DFT results

[PBE+D3(BJ)] CdSnO2 (P4mm): E_form = -1.0 eV per atom
[DFT (PBE)] RuCoGeAl (P4mm): E_form = -0.4 eV per atom
[DFT-LDA] Sb₃TeSe₂ (P-3m1) (remark: doubtful: it includes the strain energy of another functional's geometry): E_form = -0.2 eV per atom
[r2SCAN meta-GGA] AuHg (P6₃/mmc): E_form = 0.0 eV per atom
[MACE-MPA-0 (machine-learned potential)] YCu₂GaO₄ (P-3m1): E_form = -1.9 eV per atom
[DFT (PBEsol)] Cs2PbClF6 (Fm-3m): E_form = -2.0 eV per atom
[DFT-LDA] Ta6WB7 (C2/m): E_form = -0.7 eV per atom
[SevenNet-0 (machine-learned potential)] YVCoAg (Amm2): E_form = 0.2 eV per atom
[DFT (PBEsol)] LaYTe₆ (Amm2) (remark: doubtful: it includes the strain energy of another functional's geometry): E_form = -1.0 eV per atom
[r2SCAN meta-GGA] Li₅SbO₅ (C2/m) (remark: doubtful: it includes the strain energy of another functional's geometry): E_form = -2.1 eV per atom
[rev-vdW-DF2] Cr₂SbTe₂ (P6₃/mmc): E_form = 0.0 eV per atom
[DFT-LDA] CdBeV₄O₈ (F-43m): E_form = -2.5 eV per atom
[MACE-MPA-0 (machine-learned potential)] Re3Si (Pm-3n): E_form = 0.3 eV per atom; vs expt.: Re3Si (phase not stated): formation enthalpy = -12.6 kcal/mol (298 K)
[PW91] ScTaO₄ (P-4m2): E_form = -3.1 eV per atom
[DFT (PBE)] Ti₃Nb₃Al₂C₄ (P-3m1) (remark: doubtful: it includes the strain energy of another functional's geometry): E_form = -0.8 eV per atom
[RPBE] CdZnO₂ (R-3m): E_form = -1.2 eV per atom
[SevenNet-0 (machine-learned potential)] ScSi2TaO8 (I-4m2): E_form = -3.0 eV per atom
[LAK] VN (P6₃/mmc): E_form = -1.2 eV per atom; vs expt.: VN (Fm-3m): formation enthalpy = -52 kcal/mol (298 K)
[WC] Pb₆HgZnSe₈ (P2/m) (remark: doubtful: it includes the strain energy of another functional's geometry): E_form = -0.4 eV per atom
[SevenNet-l3i5 (machine-learned potential)] InAlO₃ (R3c): E_form = -2.2 eV per atom
[DFT (PBEsol)] NaPbAs (P4/nmm): E_form = -0.1 eV per atom
[DFT (PBE)] LiGaS₂ (R3m): E_form = -0.9 eV per atom
[SCAN] Sc3Ge2N3O4 (I-4m2) (remark: doubtful: it includes the strain energy of another functional's geometry): E_form = -1.8 eV per atom
[r2SCAN meta-GGA] Sr₂TeSeO₆ (Pm) (remark: doubtful: it includes the strain energy of another functional's geometry): E_form = -2.1 eV per atom
[DFT (PBE)] CuNiO₂ (P4/mmm) (remark: doubtful): E_form = -0.5 eV per atom
[PBE+U] CaB2CrO6 (R-3): E_form = -2.8 eV per atom
[MACE-MPA-0 (machine-learned potential)] Y₃GaN₄ (Pm-3m): E_form = -1.2 eV per atom
[PET-OMat-S (machine-learned potential)] Mo₃SiC₄ (P-43m): E_form = 0.4 eV per atom
[PBE+U] MgLa₂CrO₆ (P-1): E_form = -3.2 eV per atom
[DFT (PBE)] Hf2ZrTiO8 (P-4m2) (remark: doubtful: it includes the strain energy of another functional's geometry): E_form = -3.2 eV per atom
[DFT (PBEsol)] Mn₆RuPtO₂ (P4/mmm): E_form = -0.3 eV per atom
[DFT (PBEsol)] AgHgO (P4/mmm): E_form = 0.0 eV per atom